Computed values

optB88-vdW//rev-vdW-DF2 predicts that MoO₂I* → MoO₂* + I* on the Si-terminated tetragonal MoSi₂(112) surface (remark: this method puts whole depositions too far uphill; the surface itself rearranges) has a reaction energy (each species adsorbed separately) of -0.09 eV.

r2SCAN+rVV10 predicts that the reaction [C2H3O2]* + Ru(tmm)(CO)3 → [C2H3O2]Ru(tmm)(CO)2* + CO (Ru(tmm)(CO)3 = tricarbonyl(trimethylenemethane)ruthenium) at a full inhibitor layer of acetic acid (bound by AcOH + OH* → C2H3O2* + H2O; 4.1 per nm²), less one molecule per cell, on amorphous TiO2 with 4.1 OH per nm² (1.46 nm² cell) (remark: not checked against measurements; one patch of a glass that a learned potential made) has a reaction energy (from the separated reactants to the adsorbed products) of 0.80 eV and a reaction energy (from the separated reactants to the separated products) of 1.02 eV.